{"compound": "trigonal indium bismuth selenide (InBi4Se7)", "space_group": "P-3m1", "system": "+1% biaxial strain parallel to (0001)", "method": "r²SCAN+D3(BJ)", "a-axis length [Å]": 4.190, "lattice constant c [Å]": 22.53, "crystal density [g/cc]": 7.286, "average nearest-neighbor distance [Å]": 2.882, "minimum distance from Bi to its nearest neighbors [Å]": 2.843, "d_max from Bi to its first coordination shell [Å]": 3.130}
{"compound": "Ta7Ag6", "space_group": "R-3m", "method": "DFT (PBEsol)", "a-axis length [Å]": 5.184, "lattice constant c [Å]": 28.74, "crystal density [g/cc]": 14.25, "average nearest-neighbor distance [Å]": 2.688}
{"compound": "Ga3AlSe3S", "space_group": "P3m1", "system": "at 1.5 GPa", "method": "r²SCAN+D3(BJ)", "a-axis length [Å]": 3.678, "lattice constant c [Å]": 31.11, "crystal density [g/cc]": 4.604, "average nearest-neighbor distance [Å]": 2.405, "minimum distance from Ga to its nearest neighbors [Å]": 2.352, "d_max from Ga to its first coordination shell [Å]": 2.475}
{"compound": "NiAgPd2In2", "space_group": "P3m1", "system": "-1% biaxial strain in the (11-20) plane", "method": "r2SCAN meta-GGA", "a-axis length [Å]": 4.469, "lattice constant c [Å]": 5.512, "crystal density [g/cc]": 10.51, "average nearest-neighbor distance [Å]": 2.671, "minimum distance from Ag to its nearest neighbors [Å]": 2.711, "d_max from Ag to its first coordination shell [Å]": 3.151}
{"compound": "rhombohedral CaCu2Al intermetallic", "space_group": "R-3m", "method": "r2SCAN meta-GGA", "a-axis length [Å]": 4.223, "lattice constant c [Å]": 14.98, "crystal density [g/cc]": 4.182, "average nearest-neighbor distance [Å]": 2.562}
{"compound": "orthorhombic titanium ruthenium silicide (TiRuSi)", "space_group": "Pnma", "system": "-4.5% biaxial strain parallel to (001)", "method": "r2SCAN meta-GGA", "a-axis length [Å]": 5.846, "b-axis lattice constant [Å]": 3.799, "lattice constant c [Å]": 7.497, "crystal density [g/cc]": 7.063, "average nearest-neighbor distance [Å]": 2.457, "minimum distance from Ru to its nearest neighbors [Å]": 2.377}
{"compound": "tetragonal Zr4TiMg5 intermetallic", "space_group": "P4/mmm", "system": "+2% biaxial strain parallel to (001)", "method": "r2SCAN meta-GGA", "a-axis length [Å]": 3.551, "lattice constant c [Å]": 17.01, "crystal density [g/cc]": 4.136, "average nearest-neighbor distance [Å]": 3.021, "minimum distance from Ti to its nearest neighbors [Å]": 2.953, "d_max from Ti to its first coordination shell [Å]": 2.953}
{"compound": "monoclinic Ni2Cu4SiGeO10", "space_group": "Cm", "system": "uniaxial strain ∥ [001]: +2.25%", "method": "r2SCAN meta-GGA", "a-axis length [Å]": 9.407, "b-axis lattice constant [Å]": 6.226, "lattice constant c [Å]": 8.140, "crystal density [g/cc]": 5.058, "average nearest-neighbor distance [Å]": 1.797, "minimum distance from Ni to its nearest neighbors [Å]": 2.018}
{"compound": "orthorhombic Zr3Co2Cu intermetallic", "space_group": "Cmmm", "method": "r2SCAN meta-GGA", "a-axis length [Å]": 4.525, "b-axis lattice constant [Å]": 13.51, "lattice constant c [Å]": 3.195, "crystal density [g/cc]": 7.737, "average nearest-neighbor distance [Å]": 2.731}
{"compound": "trigonal Ga2B2N3As", "space_group": "P3m1", "method": "r²SCAN+rVV10", "a-axis length [Å]": 2.626, "lattice constant c [Å]": 16.99, "crystal density [g/cc]": 4.551, "average nearest-neighbor distance [Å]": 1.873, "minimum distance from As to its nearest neighbors [Å]": 1.924, "d_max from As to its first coordination shell [Å]": 1.924}
{"compound": "MnFe2Ge3", "space_group": "Cmmm", "method": "r2SCAN meta-GGA", "a-axis length [Å]": 4.987, "b-axis lattice constant [Å]": 8.678, "lattice constant c [Å]": 4.101, "crystal density [g/cc]": 7.194, "average nearest-neighbor distance [Å]": 2.496}
{"compound": "trigonal Zr2Hf2SSe7", "space_group": "P3m1", "system": "-1.5% biaxial strain parallel to (0001)", "method": "r²SCAN+rVV10", "a-axis length [Å]": 3.698, "lattice constant c [Å]": 24.81, "crystal density [g/cc]": 6.355, "average nearest-neighbor distance [Å]": 2.646, "minimum distance from Hf to its nearest neighbors [Å]": 2.541, "d_max from Hf to its first coordination shell [Å]": 2.668}